According to DFT-r2SCAN, hexagonal ThIrAl (space group P-62m, no. 189) has an unsigned quadrupole coupling constant (QCC) of Al of 7.37 MHz and a highest Al NQR frequency of 2.02 MHz.
At the DFT-r2SCAN level, TiCu2Ga3 (space group Cmmm) shows an unsigned quadrupole coupling constant (QCC) of Cu of 9.21 MHz and a highest Cu NQR frequency of 4.61 MHz.
At the DFT-r2SCAN level, hexagonal ScPtGe (space group P-62m, no. 189) shows an unsigned quadrupole coupling constant (QCC) of Ge of 20.7 MHz and a highest Ge NQR frequency of 3.26 MHz.
According to DFT-r2SCAN, tetragonal LaMoPO (space group P4/nmm, no. 129) has an unsigned quadrupole coupling constant (QCC) of Mo of 0.547 MHz, a highest Mo NQR frequency of 0.164 MHz, a principal component of the electric field gradient at the phosphorus site of -2.95 ×10²¹ V/m², an EFG asymmetry (P) of 0.00, a principal component of the electric field gradient at the oxygen site of 1.22 ×10²¹ V/m² and an EFG asymmetry (O) of 0.00.
According to r2SCAN+U+rVV10, Cs3Mn2Br2Cl5 (space group I4/mmm) has an unsigned quadrupole coupling constant (QCC) of Br of 95.9 MHz and a highest Br NQR frequency of 47.9 MHz.
At the DFT-r2SCAN level, SrZn2GaAl (space group I4mm) shows an unsigned quadrupole coupling constant (QCC) of Zn of 6.33 MHz, a highest Zn NQR frequency of 1.90 MHz, a principal component of the electric field gradient at the gallium site of 0.40 ×10²¹ V/m², an EFG asymmetry (Ga) of 0.00, an unsigned quadrupole coupling constant (QCC) of Ga of 1.66 MHz and a highest Ga NQR frequency of 0.831 MHz.
At the r2SCAN+rVV10 level, tetragonal ordered Ba0.8Sr0.2Br2 (space group I4/m, no. 87) shows an unsigned quadrupole coupling constant (QCC) of Sr of 0.073 MHz and a highest Sr NQR frequency of 0.012 MHz.
According to r2SCAN+rVV10, orthorhombic C9H7NS (space group P212121, no. 19) has an unsigned quadrupole coupling constant (QCC) of S of 26.6 MHz and a highest S NQR frequency of 13.7 MHz.
At the DFT-r2SCAN level, orthorhombic Ca2Mg2Cu (space group Ibam, no. 72) shows an unsigned quadrupole coupling constant (QCC) of Mg of 2.81 MHz, a highest Mg NQR frequency of 0.835 MHz, a principal component of the electric field gradient at the copper site of 3.07 ×10²¹ V/m², an EFG asymmetry (Cu) of 0.48, an unsigned quadrupole coupling constant (QCC) of Cu of 16.3 MHz and a highest Cu NQR frequency of 8.47 MHz.
According to DFT-r2SCAN, tetragonal Sr3Zn2In (space group P4/mmm, no. 123) has an unsigned quadrupole coupling constant (QCC) of In of 133 MHz and a highest In NQR frequency of 22.1 MHz.
According to r2SCAN+U, monoclinic chromium(III) vanadate (space group P21, no. 4) has an unsigned quadrupole coupling constant (QCC) of V of 6.34 MHz and a highest V NQR frequency of 1.29 MHz.
According to r2SCAN+U+rVV10, monoclinic KCoAlCl6 (space group C2, no. 5) has an unsigned quadrupole coupling constant (QCC) of Co of 87.3 MHz, a highest Co NQR frequency of 18.7 MHz, a principal component of the electric field gradient at the aluminum site of 0.035 ×10²¹ V/m², an EFG asymmetry (Al) of 0.74, an unsigned quadrupole coupling constant (QCC) of Al of 0.125 MHz and a highest Al NQR frequency of 0.035 MHz.
At the DFT-r2SCAN level, hexagonal Nd3CoAlS7 (space group P63, no. 173) shows an unsigned quadrupole coupling constant (QCC) of Al of 0.738 MHz and a highest Al NQR frequency of 0.221 MHz.
At the DFT-r2SCAN level, hexagonal Sc2CoNi3 (space group P63/mmc, no. 194) shows an unsigned quadrupole coupling constant (QCC) of Co of 43.2 MHz, a highest Co NQR frequency of 8.67 MHz, a principal component of the electric field gradient at the nickel site of -3.20 ×10²¹ V/m², an EFG asymmetry (Ni) of 0.19, an unsigned quadrupole coupling constant (QCC) of Ni of 12.6 MHz and a highest Ni NQR frequency of 6.31 MHz.
According to r2SCAN+U, monoclinic Ba3CrTi2O9 (space group C2/m, no. 12) has an unsigned quadrupole coupling constant (QCC) of Ti of 12.3 MHz and a highest Ti NQR frequency of 2.64 MHz.
According to DFT-r2SCAN, monoclinic LaCuGa11 (space group C2/m, no. 12) has an unsigned quadrupole coupling constant (QCC) of Cu of 3.55 MHz and a highest Cu NQR frequency of 1.78 MHz.
According to DFT-r2SCAN, ZnCrPa2O8 (space group C2/m) has an unsigned quadrupole coupling constant (QCC) of Cr of 34.0 MHz and a highest Cr NQR frequency of 17.8 MHz.
At the DFT-r2SCAN level, K2CoPt2S4 (space group C2/m) shows an unsigned quadrupole coupling constant (QCC) of Co of 103 MHz, a highest Co NQR frequency of 21.5 MHz, a principal component of the electric field gradient at the sulfur site of 6.21 ×10²¹ V/m², an EFG asymmetry (S) of 0.95, an unsigned quadrupole coupling constant (QCC) of S of 10.4 MHz and a highest S NQR frequency of 5.95 MHz.
At the r2SCAN+rVV10 level, monoclinic C21H17AsO (space group P21, no. 4) shows an unsigned quadrupole coupling constant (QCC) of O of 10.7 MHz and a highest O NQR frequency of 2.97 MHz.
At the r2SCAN+rVV10 level, monoclinic CuNiMnSe3 (space group P21/m, no. 11) shows an unsigned quadrupole coupling constant (QCC) of Ni of 7.11 MHz, a highest Ni NQR frequency of 3.76 MHz, a principal component of the electric field gradient at the manganese site of -2.21 ×10²¹ V/m², an EFG asymmetry (Mn) of 0.33, an unsigned quadrupole coupling constant (QCC) of Mn of 17.7 MHz and a highest Mn NQR frequency of 5.19 MHz.
At the r2SCAN+U+rVV10 level, monoclinic CuAs2F8 (space group C2/m, no. 12) shows an unsigned quadrupole coupling constant (QCC) of As of 184 MHz and a highest As NQR frequency of 94.0 MHz.
At the r2SCAN+U level, Sr3NiRu2O9 (space group P-3m1) shows an unsigned quadrupole coupling constant (QCC) of Ru of 8.67 MHz and a highest Ru NQR frequency of 2.60 MHz.
At the DFT-r2SCAN level, monoclinic SrPdGeO5 (space group C2/c, no. 15) shows an unsigned quadrupole coupling constant (QCC) of Ge of 12.4 MHz and a highest Ge NQR frequency of 2.07 MHz.
At the DFT-r2SCAN level, monoclinic Ca3Hf2TiAs6 (space group C2/m, no. 12) shows an unsigned quadrupole coupling constant (QCC) of Ti of 7.52 MHz and a highest Ti NQR frequency of 1.61 MHz.
At the DFT-r2SCAN level, rhombohedral Ba2Pt6GaAs (space group R-3m, no. 166) shows an unsigned quadrupole coupling constant (QCC) of Ga of 46.5 MHz, a highest Ga NQR frequency of 23.3 MHz, a principal component of the electric field gradient at the arsenic site of -0.27 ×10²¹ V/m², an EFG asymmetry (As) of 0.00, an unsigned quadrupole coupling constant (QCC) of As of 2.06 MHz and a highest As NQR frequency of 1.03 MHz.
At the r2SCAN+rVV10 level, monoclinic RbLiAcCl5 (space group C2/c, no. 15) shows an unsigned quadrupole coupling constant (QCC) of Li of 0.027 MHz, a highest Li NQR frequency of 0.015 MHz, a principal component of the electric field gradient at the actinium site of 12.3 ×10²¹ V/m² and an EFG asymmetry (Ac) of 0.56.
According to DFT-r2SCAN, monoclinic La2Co2Ge (space group C2/c, no. 15) has an unsigned quadrupole coupling constant (QCC) of Co of 12.6 MHz, a highest Co NQR frequency of 2.43 MHz, a principal component of the electric field gradient at the germanium site of 1.28 ×10²¹ V/m², an EFG asymmetry (Ge) of 0.41, an unsigned quadrupole coupling constant (QCC) of Ge of 6.09 MHz and a highest Ge NQR frequency of 1.00 MHz.
According to DFT-r2SCAN, ThCr2B6 (space group Immm) has an unsigned quadrupole coupling constant (QCC) of Cr of 20.9 MHz and a highest Cr NQR frequency of 10.9 MHz.
At the DFT-r2SCAN level, orthorhombic HfTiP (space group Pnma, no. 62) shows an unsigned quadrupole coupling constant (QCC) of Ti of 7.78 MHz, a highest Ti NQR frequency of 1.66 MHz, a principal component of the electric field gradient at the phosphorus site of 2.53 ×10²¹ V/m² and an EFG asymmetry (P) of 0.11.
According to r2SCAN+rVV10, monoclinic CsKCeS3 (space group C2/c, no. 15) has an unsigned quadrupole coupling constant (QCC) of K of 2.15 MHz, a highest K NQR frequency of 1.10 MHz, a principal component of the electric field gradient at the cerium site of 14.7 ×10²¹ V/m² and an EFG asymmetry (Ce) of 0.04.
At the DFT-r2SCAN level, Mg3Ag3Zn2Ga (space group P-62m) shows an unsigned quadrupole coupling constant (QCC) of Ga of 12.4 MHz and a highest Ga NQR frequency of 6.18 MHz.
At the r2SCAN+rVV10 level, monoclinic La6GeSb2S3 (space group C2/m, no. 12) shows an unsigned quadrupole coupling constant (QCC) of Sb of 26.8 MHz and a highest Sb NQR frequency of 7.50 MHz.